{"formula": "Mg2Pt (101)", "sg": "No. 140", "case": "10.5-Å-thick slab", "xc": "r²SCAN+SOC", "surface formation energy [J m⁻²]": 1.2}
{"formula": "TiNb3C2As2", "sg": "P3m1", "case": "(11-20) surface, 6.5 Å film", "xc": "PBEsol", "surface formation energy [J m⁻²]": 2.6}
{"formula": "NiAs-type BaO (10-10)", "case": "6.5-Å-thick slab", "xc": "HISS", "remark": "doubtful: it includes the strain energy of another functional's geometry", "surface formation energy [J m⁻²]": 0.6}
{"formula": "Na2CN2 (010)", "sg": "No. 12", "case": "4.9-Å-thick slab", "xc": "MACE-MPA-0 (machine-learned potential)", "surface formation energy [J m⁻²]": 0.4}
{"formula": "TaRh (100)", "sg": "No. 51", "case": "13.6-Å-thick slab", "xc": "PBEsol+SOC", "surface formation energy [J m⁻²]": 2.5}
{"formula": "Mo4Rh5Zn (110)", "sg": "No. 123", "case": "3.9-Å-thick slab", "xc": "HSE06", "remark": "doubtful: it includes the strain energy of another functional's geometry", "surface formation energy [J m⁻²]": 2.7}
{"formula": "VRh8 (100)", "sg": "No. 139", "case": "8.0-Å-thick slab", "xc": "r²SCAN", "surface formation energy [J m⁻²]": 2.6}
{"formula": "Na2CrF4 (010)", "sg": "No. 14", "case": "14.0-Å-thick slab", "xc": "HSE06", "surface formation energy [J m⁻²]": 0.4}
{"formula": "AgInSn3 (001)", "sg": "No. 12", "case": "17.4-Å-thick slab", "xc": "r²SCAN+SOC", "remark": "doubtful: it includes the strain energy of another functional's geometry", "surface formation energy [J m⁻²]": 0.5}
{"formula": "W3Al8 (100)", "sg": "No. 12", "case": "8.9-Å-thick slab", "xc": "HSE06", "remark": "doubtful: it includes the strain energy of another functional's geometry", "surface formation energy [J m⁻²]": 2.6}
{"formula": "Pt3Cu", "sg": "P4/mmm", "case": "(110) surface, 5.8 Å film", "xc": "PET-OMAD-S (machine-learned potential)", "surface formation energy [J m⁻²]": 2.1}
{"formula": "BaIr2As2 (100)", "sg": "No. 139", "case": "8.1-Å-thick slab", "xc": "HISS+SOC", "remark": "doubtful: it includes the strain energy of another functional's geometry", "surface formation energy [J m⁻²]": 0.8}
{"formula": "Pr2CuO4 (100)", "sg": "No. 139", "case": "5.9-Å-thick slab", "xc": "MACE-MPA-0 (machine-learned potential)", "surface formation energy [J m⁻²]": 1.1}
{"formula": "ZrCoSi", "sg": "Pnma", "case": "(100) surface, 12.8 Å film", "xc": "r²SCAN+rVV10", "surface formation energy [J m⁻²]": 2.7}
{"formula": "Mg2Ir3Sb (10-10)", "sg": "No. 164", "case": "3.8-Å-thick slab", "xc": "HISS", "remark": "doubtful: it includes the strain energy of another functional's geometry", "surface formation energy [J m⁻²]": 2.0}
{"formula": "CaGa2Al (001)", "sg": "No. 62", "case": "5.6-Å-thick slab", "xc": "BEEF-vdW", "remark": "doubtful: it includes the strain energy of another functional's geometry", "surface formation energy [J m⁻²]": 0.8}
{"formula": "Ca5Pd4Ag (101)", "sg": "No. 123", "case": "10.3-Å-thick slab", "xc": "HISS", "remark": "doubtful: it includes the strain energy of another functional's geometry", "surface formation energy [J m⁻²]": 1.1}
{"formula": "YNbN2 (100)", "sg": "No. 62", "case": "8.4-Å-thick slab", "xc": "r²SCAN", "surface formation energy [J m⁻²]": 2.6}
{"formula": "Ga5PAs3Sb (11-20)", "sg": "No. 160", "case": "4.0-Å-thick slab", "xc": "WC", "remark": "doubtful: it includes the strain energy of another functional's geometry", "surface formation energy [J m⁻²]": 0.5}
{"formula": "Pt2NiCu3 (001)", "sg": "No. 141", "case": "5.5-Å-thick slab", "xc": "MACE-MPA-0 (machine-learned potential)", "surface formation energy [J m⁻²]": 1.5}
{"formula": "RbScO2 (110)", "sg": "No. 122", "case": "8.4-Å-thick slab", "xc": "SevenNet-0 (machine-learned potential)", "surface formation energy [J m⁻²]": 0.9}
{"formula": "Si2CGe (010)", "sg": "No. 8", "case": "8.3-Å-thick slab", "xc": "PET-MAD-S 1.6 (machine-learned potential)", "surface formation energy [J m⁻²]": 1.3}
{"formula": "ordered Ba0.5Sr0.5Ge (010)", "sg": "No. 26", "case": "6.3-Å-thick slab", "xc": "r²SCAN", "surface formation energy [J m⁻²]": 0.6}
{"formula": "YFe2BSi (100)", "sg": "No. 107", "case": "7.4-Å-thick slab", "xc": "r²SCAN", "surface formation energy [J m⁻²]": 2.0}
{"formula": "IrCo (11-20)", "sg": "No. 187", "case": "7.9-Å-thick slab", "xc": "SevenNet-0 (machine-learned potential)", "surface formation energy [J m⁻²]": 2.6}
{"formula": "YTi2Co2 (100)", "sg": "No. 139", "case": "16.4-Å-thick slab", "xc": "LDA", "remark": "doubtful: it includes the strain energy of another functional's geometry", "surface formation energy [J m⁻²]": 2.0}
{"formula": "Mg2ScZn (110)", "sg": "No. 99", "case": "13.3-Å-thick slab", "xc": "vdW-DF", "remark": "doubtful: it includes the strain energy of another functional's geometry", "surface formation energy [J m⁻²]": 1.0}
{"formula": "MgCdZnTe3", "sg": "Cm", "case": "(010) surface, 6.7 Å film", "xc": "HSE06", "surface formation energy [J m⁻²]": 0.3}
{"formula": "CaPtSi", "sg": "Pnma", "case": "(010) surface, 8.7 Å film", "xc": "r²SCAN", "surface formation energy [J m⁻²]": 1.1}
{"formula": "Sc5Ru4Au (110)", "sg": "No. 123", "case": "9.1-Å-thick slab", "xc": "HSE12", "remark": "doubtful: it includes the strain energy of another functional's geometry", "surface formation energy [J m⁻²]": 2.0}
{"formula": "Mg2CuInS4 (100)", "sg": "No. 121", "case": "8.4-Å-thick slab", "xc": "PBEsol+D3(BJ)", "remark": "doubtful: it includes the strain energy of another functional's geometry", "surface formation energy [J m⁻²]": 1.4}
{"formula": "HfPtSi2 (010)", "sg": "No. 31", "case": "17.1-Å-thick slab", "xc": "r²SCAN", "surface formation energy [J m⁻²]": 1.9}